Formula & Space group & System & Theory & Computed band gap Eg [eV] \\
\hline
Cd2ZnNi2Pd & I4mm, No. 107 & - & r²SCAN+rVV10 & 0.00 \\
In4CuNi & P4/mmm, No. 123 & fixed NiAgIn4 cell & r²SCAN & 0.00 \\